r²SCAN+rVV10 run on molybdenum(IV) sulfide, nanosheet, two layers, parallel, S over a hollow (remark: doubtful) finished: conduction band minimum below the vacuum level = 4.2 eV
PBE+rVV10L run on platinum(IV) selenide, nanosheet, two layers, turned 180°, Se over Se finished: conduction band minimum below the vacuum level = 4.5 eV
r2SCAN run on Bi2SeTe2, nanosheet, two layers, parallel, Te over Se finished: conduction band minimum below the vacuum level = 4.5 eV
PBE run on molybdenum(IV) telluride, nanosheet finished: conduction band minimum below the vacuum level = 3.7 eV
HSE06@PBE run on molybdenum(IV) selenide, nanosheet finished: conduction band minimum below the vacuum level = 3.3 eV
LDA run on tungsten(IV) sulfide, nanosheet, two layers, turned 180°, S over a hollow finished: conduction band minimum below the vacuum level = 4.1 eV
HSE06@PBE run on cadmium dichloride, nanosheet, two layers, parallel, Cl over Cd finished: conduction band minimum below the vacuum level = 3.8 eV
PBE run on GST-124, nanosheet (remark: doubtful) finished: conduction band minimum below the vacuum level = 4.2 eV
r²SCAN+D3(BJ) run on PbHgTe2, sheet finished: conduction band minimum below the vacuum level = 4.7 eV
revPBE+D3(BJ) run on CuI, sheet, two layers, parallel, I over I finished: conduction band minimum below the vacuum level = 2.7 eV
PBEsol+D3(BJ)+SOC run on SnSSe, nanosheet, two layers, parallel, Se over Se (remark: doubtful) finished: conduction band minimum below the vacuum level = 5.6 eV
PBE run on germanium carbide, nanosheet, two layers, turned 180°, C over C finished: conduction band minimum below the vacuum level = 2.9 eV
rev-vdW-DF2 run on GeSb2S4, nanosheet (remark: doubtful) finished: conduction band minimum below the vacuum level = 5.2 eV
rev-vdW-DF2 run on GaSe, sheet, two layers, parallel, Se over Se finished: conduction band minimum below the vacuum level = 4.3 eV
HSE06 run on InS, sheet finished: conduction band minimum below the vacuum level = 4.2 eV
HSE06 run on MoSeTe, nanosheet, two layers, parallel, Se over Te (remark: doubtful) finished: conduction band minimum below the vacuum level = 3.3 eV
HSE06@PBE run on GaTe, sheet, two layers, turned 180°, Te over Ga finished: conduction band minimum below the vacuum level = 3.8 eV
HSE06 run on In2TeSe, nanosheet, two layers, turned 180°, Se over Te (remark: doubtful) finished: conduction band minimum below the vacuum level = 3.9 eV
HSE06 run on BiSbSe2Te, nanosheet, two layers, parallel, Se over Bi (remark: doubtful: the result may have an error that comes from the set-up or the analysis) finished: conduction band minimum below the vacuum level = 4.7 eV
rev-vdW-DF2 run on PbBr2, sheet, two layers, parallel, Br over Br finished: conduction band minimum below the vacuum level = 4.5 eV
PBE+D3(BJ) run on bismuth triselenide, nanosheet finished: conduction band minimum below the vacuum level = 5.0 eV
rev-vdW-DF2 run on indium(II) selenide, nanosheet, two layers, turned 180°, Se over In finished: conduction band minimum below the vacuum level = 5.0 eV
PBEsol+D3(BJ) run on InGaSe2, sheet, two layers, parallel, Se over In (remark: doubtful) finished: conduction band minimum below the vacuum level = 4.6 eV
r²SCAN+D3(BJ) run on Sb2SeTe2, nanosheet, two layers, parallel, Te over Te (remark: doubtful) finished: conduction band minimum below the vacuum level = 4.9 eV
PBE+D3(BJ) run on In2SeS, nanosheet (remark: doubtful) finished: conduction band minimum below the vacuum level = 4.4 eV
LDA run on GeBiSbTe4, nanosheet, two layers, parallel, Te over Te (remark: doubtful) finished: conduction band minimum below the vacuum level = 5.4 eV
LDA run on WO2, sheet, two layers, turned 180°, O over O finished: conduction band minimum below the vacuum level = 5.3 eV
r²SCAN+rVV10 run on WSTe, nanosheet, two layers, parallel, S over W (remark: doubtful) finished: conduction band minimum below the vacuum level = 3.1 eV
HSEsol run on BiAsSe2Te, nanosheet, two layers, turned 180°, Te over Bi (remark: doubtful) finished: conduction band minimum below the vacuum level = 5.4 eV
RPBE+D3 run on InGaSSe, sheet (remark: doubtful) finished: conduction band minimum below the vacuum level = 4.5 eV
LDA run on zirconium disulphide, nanosheet, two layers, parallel, S over S finished: conduction band minimum below the vacuum level = 5.6 eV
rev-vdW-DF2 run on lead dichloride, nanosheet, two layers, turned 180°, Cl over Cl finished: conduction band minimum below the vacuum level = 4.5 eV